DFT results

PBE0-D3(BJ)/SMD//B3LYP-D4 with no outer waters and a literature proton hydration energy gives the acid ionization reaction C₇H₄NO₄⁻(aq) ⇌ H⁺(aq) + C₇H₃NO₄²⁻(aq) (ligand, in any protonation state: dipicolinate) (remark: the same calculation in ωB97M-V/SMD missed its lab check; the method's mean absolute error on like measurements is 3.8 log units) a pK_a at 25 °C of 12.0.

ωB97M-V/C-PCM//B3LYP-D4 with no outer waters and a literature proton hydration energy predicts that the dissociation of [Pt(OH)(H₂O)₃]⁺ into [Pt(OH)₂(H₂O)₂] and H⁺ in aqueous solution (remark: the same calculation in ωB97M-V/SMD missed its lab check) has a pK_a at 25 °C of 0.0.

r²SCAN-D4/SMD//B3LYP-D4 with no outer waters and a literature proton hydration energy predicts that the dissociation of aqueous [SnF(OH)₃(H₂O)₂] into H⁺ and [SnF(OH)₄(H₂O)]⁻ (remark: the same calculation in ωB97M-V/SMD missed its lab check; the method's mean absolute error on like measurements is 4.0 log units) has a pK_a at 25 °C of 4.9.

PBE0-D3(BJ)/SMD//B3LYP-D4 with 12 explicit outer waters gives the aqueous equilibrium [Zn(C4H5O6)(H2O)4]⁺ + H2O ⇌ [Zn(C4H4O6)(H2O)5] + H⁺ (ligand, in any protonation state: L-tartrate) (remark: the same calculation in ωB97M-V/SMD missed its lab check; the method's mean absolute error on like measurements is 2.2 log units) a pK_a at 25 °C of 2.5.

LC-ωPBE-D3(BJ)/SMD//B3LYP-D4 with no outer waters and a literature proton hydration energy gives the dissociation of [PbCl(H₂O)₃]⁺ into [PbCl(OH)(H₂O)₂] and H⁺ in aqueous solution (remark: the same calculation in ωB97M-V/SMD missed its lab check; the method's mean absolute error on like measurements is 4.1 log units) a pK_a at 25 °C of 9.6.

PBE0-D3(BJ)/SMD//B3LYP-D4 with no outer waters and a literature proton hydration energy predicts that the aqueous-phase deprotonation reaction [Fe(H₃SiO₄)(H₂O)₅]²⁺ → [Fe(H₃SiO₄)(OH)(H₂O)₄]⁺ + H⁺ (ligand, in any protonation state: silicate) (remark: the same calculation in ωB97M-V/SMD missed its lab check; the method's mean absolute error on like measurements is 4.1 log units) has a pK_a at 25 °C of 0.4.

ωB97M-V/SMD//B3LYP-D4 with 12 explicit outer waters plus a DLPNO-CCSD(T) correction found without them predicts that the dissociation of aqueous [GaCl₃(H₂O)] into H⁺ and [GaCl₃(OH)]⁻ (remark: the same calculation in ωB97M-V/SMD missed its lab check; the method's mean absolute error on like measurements is 1.9 log units) has a pK_a at 25 °C of 2.0.

PBE0-D3(BJ)/SMD//B3LYP-D4 with no outer waters and a literature proton hydration energy gives the aqueous equilibrium [HfF3(OH)(H2O)2] ⇌ [HfF3(OH)2(H2O)]⁻ + H⁺ (remark: the same calculation in ωB97M-V/SMD missed its lab check; the method's mean absolute error on like measurements is 4.1 log units) a pK_a at 25 °C of 6.6.

LC-ωPBE-D3(BJ)/SMD//B3LYP-D4 with no outer waters and a literature proton hydration energy predicts that the ionization equilibrium [Ni(C₂H₇O₇P₂)(H₂O)₅]⁺ ⇌ H⁺ + [Ni(C₂H₆O₇P₂)(H₂O)₄] + H₂O in aqueous media (ligand, in any protonation state: 1-hydroxyethane-1,1-diphosphonate) (remark: the same calculation in ωB97M-V/SMD missed its lab check; the method's mean absolute error on like measurements is 4.1 log units) has a pK_a at 25 °C of -3.8.

r²SCAN-D4/SMD//B3LYP-D4 with 12 explicit outer waters predicts that the dissociation of aqueous [TaF₄(OH)(H₂O)] into H⁺ and [TaF₄(OH)₂]⁻ (remark: the same calculation in ωB97M-V/SMD missed its lab check; the method's mean absolute error on like measurements is 2.6 log units) has a pK_a at 25 °C of 1.0.

ωB97M-V/C-PCM//B3LYP-D4 with no outer waters and a literature proton hydration energy predicts that the aqueous acid–base equilibrium [Cu(OH)₂(H₂O)₃] ⇌ [Cu(OH)₃(H₂O)]⁻ + H⁺ + H₂O (remark: the same calculation in ωB97M-V/SMD missed its lab check) has a pK_a at 25 °C of 11.8.

PBE0-D3(BJ)/SMD//B3LYP-D4 with no outer waters and a literature proton hydration energy predicts that [Fe(NH₃)(H₂O)₅]²⁺ = [Fe(NH₃)(OH)(H₂O)₃]⁺ + H₂O + H⁺ (aqueous) (remark: the same calculation in ωB97M-V/SMD missed its lab check; the method's mean absolute error on like measurements is 4.1 log units) has a pK_a at 25 °C of 9.3.

ωB97M-V/SMD//B3LYP-D4 with no outer waters and a literature proton hydration energy predicts that the aqueous equilibrium [Zn(C5H7O2)(H2O)4]⁺ ⇌ [Zn(C5H7O2)(OH)(H2O)3] + H⁺ (ligand, in any protonation state: acetylacetonate) (remark: this method missed its lab check; the method's mean absolute error on like measurements is 4.1 log units) has a pK_a at 25 °C of 9.7 and a standard Gibbs free energy of reaction at 25 °C of 55.2 kJ mol⁻¹.

r²SCAN-D4/SMD//B3LYP-D4 with no outer waters and a literature proton hydration energy gives the acid ionization reaction C₆H₈NO₆⁻(aq) ⇌ H⁺(aq) + C₆H₇NO₆²⁻(aq) (ligand, in any protonation state: nitrilotriacetate) (remark: the same calculation in ωB97M-V/SMD missed its lab check; the method's mean absolute error on like measurements is 3.4 log units) a pK_a at 25 °C of 4.0.

r²SCAN-D4/SMD//B3LYP-D4 with 12 explicit outer waters predicts that the aqueous equilibrium [Zn(HO2)(H2O)5]⁺ ⇌ [Zn(HO2)(OH)(H2O)3] + H2O + H⁺ (ligand, in any protonation state: peroxide) (remark: the same calculation in ωB97M-V/SMD missed its lab check; the method's mean absolute error on like measurements is 2.6 log units) has a pK_a at 25 °C of 7.1.

PBE0-D3(BJ)/SMD//B3LYP-D4 with no outer waters and a literature proton hydration energy gives the reaction [Co(C₃H₄N₂)(H₂O)₅]³⁺ ⇌ [Co(C₃H₄N₂)(OH)(H₂O)₄]²⁺ + H⁺ in aqueous solution (ligand, in any protonation state: pyrazole) (remark: the same calculation in ωB97M-V/SMD missed its lab check; the method's mean absolute error on like measurements is 4.1 log units) a pK_a at 25 °C of -5.1.

PBE0-D3(BJ)/SMD//B3LYP-D4 with 12 explicit outer waters gives the dissociation of [V(OH)₂(H₂O)₄]⁺ into [V(OH)₃(H₂O)₃] and H⁺ in aqueous solution (remark: the same calculation in ωB97M-V/SMD missed its lab check; the method's mean absolute error on like measurements is 2.2 log units) a pK_a at 25 °C of 5.1.

LC-ωPBE-D3(BJ)/SMD//B3LYP-D4 with no outer waters and a literature proton hydration energy gives the deprotonation of aqueous [In(OH)₃(H₂O)₃] to give [In(OH)₄]⁻, 2 H₂O and H⁺ (remark: the same calculation in ωB97M-V/SMD missed its lab check; the method's mean absolute error on like measurements is 4.1 log units) a pK_a at 25 °C of 6.7.

LC-ωPBE-D3(BJ)/SMD//B3LYP-D4 with no outer waters and a literature proton hydration energy gives the dissociation C₂H₃N₃ ⇌ C₂H₂N₃⁻ + H⁺ in water (ligand, in any protonation state: 1,2,4-triazole) (remark: the same calculation in ωB97M-V/SMD missed its lab check; the method's mean absolute error on like measurements is 3.8 log units) a pK_a at 25 °C of 17.0.

r²SCAN-D4/SMD//B3LYP-D4 with 12 explicit outer waters predicts that the formation of [MoO₄]²⁻(aq) and H⁺(aq) from [MoO₃(OH)]⁻(aq) (remark: the same calculation in ωB97M-V/SMD missed its lab check; the method's mean absolute error on like measurements is 2.6 log units) has a pK_a at 25 °C of 3.5.

r²SCAN-D4/SMD//B3LYP-D4 with no outer waters and a literature proton hydration energy predicts that the acid dissociation [ZnCl(H₂O)₅]⁺ ⇌ [ZnCl(OH)(H₂O)₂] + 2 H₂O + H⁺ in water (remark: the same calculation in ωB97M-V/SMD missed its lab check; the method's mean absolute error on like measurements is 4.0 log units) has a pK_a at 25 °C of 7.1.

DLPNO-CCSD(T)/CBS//B3LYP-D4 plus ωB97M-V/SMD solvation with no outer waters and a literature proton hydration energy predicts that the ionization equilibrium [ZnF(H₂O)₅]⁺ ⇌ H⁺ + [ZnF(OH)(H₂O)₃] + H₂O in aqueous media (remark: the same calculation in ωB97M-V/SMD missed its lab check; the method's mean absolute error on like measurements is 4.4 log units) has a pK_a at 25 °C of 7.9.

ωB97M-V/SMD//B3LYP-D4 with no outer waters and a literature proton hydration energy gives the aqueous-phase deprotonation reaction [In(C₅H₇O₂)(H₂O)₄]²⁺ → [In(C₅H₇O₂)(OH)(H₂O)₃]⁺ + H⁺ (ligand, in any protonation state: acetylacetonate) (remark: this method missed its lab check; the method's mean absolute error on like measurements is 4.1 log units; a structure keeps a stray imaginary mode) a pK_a at 25 °C of -0.1 and a standard Gibbs free energy of reaction at 25 °C of -0.4 kJ mol⁻¹.

ωB97M-V/C-PCM//B3LYP-D4 with no outer waters and a literature proton hydration energy gives the dissociation of aqueous [WO₂Cl(OH)(H₂O)₂] into H⁺ and [WO₂Cl(OH)₂(H₂O)]⁻ (remark: the same calculation in ωB97M-V/SMD missed its lab check) a pK_a at 25 °C of -3.6.

DLPNO-CCSD(T)/CBS//B3LYP-D4 plus ωB97M-V/SMD solvation with no outer waters and a literature proton hydration energy gives the aqueous equilibrium [NbO(OH)2(H2O)3]⁺ ⇌ [NbO(OH)3(H2O)2] + H⁺ (remark: the same calculation in ωB97M-V/SMD missed its lab check; the method's mean absolute error on like measurements is 4.4 log units) a pK_a at 25 °C of 0.8.

ωB97M-V/SMD//B3LYP-D4 with no outer waters and a literature proton hydration energy gives the aqueous equilibrium [Y(OH)(H2O)7]²⁺ ⇌ [Y(OH)2(H2O)5]⁺ + H2O + H⁺ (remark: this method missed its lab check; the method's mean absolute error on like measurements is 4.1 log units) a pK_a at 25 °C of 8.2 and a standard Gibbs free energy of reaction at 25 °C of 46.6 kJ mol⁻¹.

ωB97M-V/SMD//B3LYP-D4 with no outer waters and a literature proton hydration energy predicts that the acid ionization reaction C₃H₅O₃⁻(aq) ⇌ H⁺(aq) + C₃H₄O₃²⁻(aq) (ligand, in any protonation state: L-lactate) (remark: this method missed its lab check; the method's mean absolute error on like measurements is 3.0 log units) has a pK_a at 25 °C of 26.0 and a standard Gibbs free energy of reaction at 25 °C of 148.5 kJ mol⁻¹.

PBE0-D3(BJ)/SMD//B3LYP-D4 with no outer waters and a literature proton hydration energy predicts that the aqueous equilibrium [Ta(C6H4O2)(OH)3(H2O)] ⇌ [TaO(C6H4O2)(OH)2(H2O)]⁻ + H⁺ (ligand, in any protonation state: catecholate) (remark: the same calculation in ωB97M-V/SMD missed its lab check; the method's mean absolute error on like measurements is 4.1 log units) has a pK_a at 25 °C of 6.5.

ωB97M-V/SMD//B3LYP-D4 with 12 explicit outer waters plus a DLPNO-CCSD(T) correction found without them gives the formation of [TeO₂(HO₂)(OH)₃]²⁻(aq) and H⁺(aq) from [TeO(HO₂)(OH)₄]⁻(aq) (ligand, in any protonation state: peroxide) (remark: the same calculation in ωB97M-V/SMD missed its lab check; the method's mean absolute error on like measurements is 1.9 log units) a pK_a at 25 °C of 9.7.

PBE0-D3(BJ)/SMD//B3LYP-D4 with 12 explicit outer waters predicts that the aqueous equilibrium [Ru(NH3)5(H2O)]²⁺ ⇌ [Ru(NH3)5(OH)]⁺ + H⁺ (remark: the same calculation in ωB97M-V/SMD missed its lab check; the method's mean absolute error on like measurements is 2.2 log units) has a pK_a at 25 °C of 7.5.

ωB97M-V/SMD//B3LYP-D4 with no outer waters and a literature proton hydration energy gives the aqueous acid–base equilibrium [Ta(C₆H₆O₇)(OH)₃(H₂O)] ⇌ [Ta(C₆H₅O₇)(OH)₃]⁻ + H⁺ + H₂O (ligand, in any protonation state: citrate) (remark: this method missed its lab check; the method's mean absolute error on like measurements is 4.1 log units) a pK_a at 25 °C of -3.3 and a standard Gibbs free energy of reaction at 25 °C of -19.0 kJ mol⁻¹.

r²SCAN-D4/SMD//B3LYP-D4 with no outer waters and a literature proton hydration energy predicts that the aqueous equilibrium [Cu(C2H3N3)(H2O)2]⁺ ⇌ [Cu(C2H3N3)(OH)] + H2O + H⁺ (ligand, in any protonation state: 1,2,4-triazole) (remark: the same calculation in ωB97M-V/SMD missed its lab check; the method's mean absolute error on like measurements is 4.0 log units) has a pK_a at 25 °C of 6.0.